First-principles data

PBEsol on r²SCAN+rVV10 geometries gives a shorted capacitor of polar (Pca21) HfO2 (111) between Ru(0001) electrodes (6 cation planes thick, hcp Ru strained to fit the film, abrupt single-domain model, polarization counted from cubic fluorite, with 1/2 O added and 1/2 H added for each outermost cation at its top interface, polarized toward the top interface) (remark: not checked against measurements; includes any change in the interface's reconstruction) an energy change from the stoichiometric interface relative to O2 and H2 at 0 K, uncorrected of -3.09 eV per OH added.

RPBE on r²SCAN+rVV10 geometries gives a shorted capacitor of polar (Pca21) Hf0.5Zr0.5O2 (001) between N-ended TiN(111) electrodes (8 cation planes thick, ordered alloy, rock-salt TiN strained to fit the film, abrupt single-domain model, polarization counted from cubic fluorite, with 1/2 O added and 1/2 H added for each outermost cation at its top interface, polarized away from the top interface) (remark: not checked against measurements; an electrode reconstructed; an electrode reconstructed in the reference capacitor; includes any change in the interface's reconstruction) an energy change from the stoichiometric interface relative to O2 and H2 at 0 K, uncorrected of -3.07 eV per OH added.